DFT results

Compound  Space group  Case  Theory  Remark  Result
monoclinic hafnium(IV) oxide  -  nearest-neighbor Lu$_{\mathrm{Hf}}$–C$_{\mathrm{O}}$ pair, most favourable atomic arrangement for each defect charge  HSE06  the supercell may bias an open shell's anisotropy; not checked against measurements  formation enthalpy change ΔH$_f$ of the defect (q = +2, E$_F$ = E$_{VBM}$) at -1.5% hydrostatic volumetric strain 39 meV; formation enthalpy change ΔH$_f$ of the defect (q = +2, E$_F$ = E$_{VBM}$) at +1.5% hydrostatic volumetric strain -76 meV; strain-induced shift in formation energy under -2% in-plane biaxial strain on (001), q = +2, E$_F$ = E$_{VBM}$ 164 meV; strain-induced shift in formation energy under +2% in-plane biaxial strain on (001), q = +2, E$_F$ = E$_{VBM}$ -337 meV; ΔE^f (q = +2, E$_F$ = E$_v$, σ ∥ [100], ε = -1%) 8 meV; ΔE^f (q = +2, E$_F$ = E$_v$, σ ∥ [100], ε = +1%) -19 meV
aluminium nitride  -  nearest-neighbor Ti$_{\mathrm{Al}}$–Si$_{\mathrm{Al}}$ pair, most favourable atomic arrangement for each defect charge  HSE06  not checked against measurements  formation enthalpy change ΔH$_f$ of the defect (q = +1, E$_F$ = E$_{VBM}$) at -1.5% hydrostatic volumetric strain 26 meV; formation enthalpy change ΔH$_f$ of the defect (q = +1, E$_F$ = E$_{VBM}$) at +1.5% hydrostatic volumetric strain -24 meV; strain-induced shift in formation energy under -2% in-plane biaxial strain on (001), q = +1, E$_F$ = E$_{VBM}$ -26 meV; strain-induced shift in formation energy under +2% in-plane biaxial strain on (001), q = +1, E$_F$ = E$_{VBM}$ 28 meV; formation energy at -1% strain under [100] uniaxial stress relative to the unstrained crystal, charge state +1, energetically most favourable orientation, Fermi level at the valence band maximum -26 meV; formation energy at +1% strain under [100] uniaxial stress relative to the unstrained crystal, charge state +1, energetically most favourable orientation, Fermi level at the valence band maximum -12 meV
wurtzite GaN  P63mc  Cd on Ga's site next to S on N's site, in its lowest form at each charge  HSE06  not checked against measurements  formation enthalpy change ΔH$_f$ of the defect (q = +1, E$_F$ = E$_{VBM}$) at -1.5% hydrostatic volumetric strain 382 meV; formation enthalpy change ΔH$_f$ of the defect (q = +1, E$_F$ = E$_{VBM}$) at +1.5% hydrostatic volumetric strain -373 meV; strain-induced shift in formation energy under -2% in-plane biaxial strain on (001), q = +1, E$_F$ = E$_{VBM}$ 716 meV; formation energy at -1% strain under [100] uniaxial stress relative to the unstrained crystal, charge state +1, energetically most favourable orientation, Fermi level at the valence band maximum 130 meV; formation energy at +1% strain under [100] uniaxial stress relative to the unstrained crystal, charge state +1, energetically most favourable orientation, Fermi level at the valence band maximum -111 meV
4H-SiC  P63mc  B on Si's site next to interstitial C, in its lowest form at each charge  HSE06  not checked against measurements  change in defect formation energy at -1.5% volumetric strain under hydrostatic deformation, charge state 0 59 meV; change in defect formation energy at +1.5% volumetric strain under hydrostatic deformation, charge state 0 -59 meV; strain-induced shift in formation energy under -2% in-plane biaxial strain on (001), charge state q = 0 119 meV; strain-induced shift in formation energy under +2% in-plane biaxial strain on (001), charge state q = 0 -203 meV; formation enthalpy change of the defect in charge state 0 with uniaxial loading along [100] to -1% strain, preferred orientation -97 meV; formation enthalpy change of the defect in charge state 0 with uniaxial loading along [100] to +1% strain, preferred orientation -103 meV
gallium monophosphide  -  nearest-neighbor V$_{\mathrm{Ga}}$–Te$_{\mathrm{P}}$ pair, most favourable atomic arrangement for each defect charge  HSE06  the spin is unsure; not checked against measurements  change in defect formation energy at -1.5% volumetric strain under hydrostatic deformation, charge state 0 24 meV; change in defect formation energy at +1.5% volumetric strain under hydrostatic deformation, charge state 0 -41 meV; ΔE$_f$ at +2% biaxial strain in the (001) plane, lowest-energy defect orientation, q = 0 -145 meV; formation enthalpy change of the defect in charge state 0 with uniaxial loading along [110] to -1% strain, preferred orientation -11 meV; formation enthalpy change of the defect in charge state 0 with uniaxial loading along [110] to +1% strain, preferred orientation -43 meV
α-quartz silicon(IV) oxide  -  nearest-neighbor Cu$_{\mathrm{i}}$–Hf$_{\mathrm{Si}}$ pair, most favourable atomic arrangement for each defect charge  HSE06  not checked against measurements  formation enthalpy change ΔH$_f$ of the defect (q = +1, E$_F$ = E$_{VBM}$) at -1.5% hydrostatic volumetric strain 88 meV; formation enthalpy change ΔH$_f$ of the defect (q = +1, E$_F$ = E$_{VBM}$) at +1.5% hydrostatic volumetric strain -78 meV; strain-induced shift in formation energy under -2% in-plane biaxial strain on (001), q = +1, E$_F$ = E$_{VBM}$ 250 meV; strain-induced shift in formation energy under +2% in-plane biaxial strain on (001), q = +1, E$_F$ = E$_{VBM}$ -188 meV; formation energy at -1% strain under [100] uniaxial stress relative to the unstrained crystal, charge state +1, energetically most favourable orientation, Fermi level at the valence band maximum -1 meV; formation energy at +1% strain under [100] uniaxial stress relative to the unstrained crystal, charge state +1, energetically most favourable orientation, Fermi level at the valence band maximum -73 meV
monoclinic ZrO2  P21/c  La on Zr's site next to Ta on Zr's site, in its lowest form at each charge  HSE06  not checked against measurements  change in defect formation energy at -1.5% volumetric strain under hydrostatic deformation, charge state 0 167 meV; change in defect formation energy at +1.5% volumetric strain under hydrostatic deformation, charge state 0 -187 meV; strain-induced shift in formation energy under -2% in-plane biaxial strain on (001), charge state q = 0 239 meV; strain-induced shift in formation energy under +2% in-plane biaxial strain on (001), charge state q = 0 -325 meV; ΔE$_f$ (q = 0) at -1% strain under uniaxial stress along [100] 51 meV; ΔE$_f$ (q = 0) at +1% strain under uniaxial stress along [100] -59 meV
BN  F-43m  C on B's site next to O on N's site, in its lowest form at each charge  HSE06  a charge isn't stable at this strain; not checked against measurements  formation enthalpy change ΔH$_f$ of the defect (q = -1, E$_F$ = E$_{VBM}$) at -1.5% hydrostatic volumetric strain 227 meV; formation energy relative to the unstrained crystal at -2% biaxial strain in the (001) plane, most stable orientation, defect charge -1, Fermi energy at the valence band edge -82 meV
Si2N2O  Cmc21  C on N's site next to P on Si's site, in its lowest form at each charge  HSE06  the pair may not be bound; not checked against measurements  formation enthalpy change ΔH$_f$ of the defect (q = -2, E$_F$ = E$_{VBM}$) at -1.5% hydrostatic volumetric strain 195 meV; formation enthalpy change ΔH$_f$ of the defect (q = -2, E$_F$ = E$_{VBM}$) at +1.5% hydrostatic volumetric strain -185 meV; strain-induced shift in formation energy under -2% in-plane biaxial strain on (001), q = -2, E$_F$ = E$_{VBM}$ 550 meV; strain-induced shift in formation energy under +2% in-plane biaxial strain on (001), q = -2, E$_F$ = E$_{VBM}$ -498 meV; ΔE^f (q = -2, E$_F$ = E$_v$, σ ∥ [100], ε = -1%) 65 meV; ΔE^f (q = -2, E$_F$ = E$_v$, σ ∥ [100], ε = +1%) -75 meV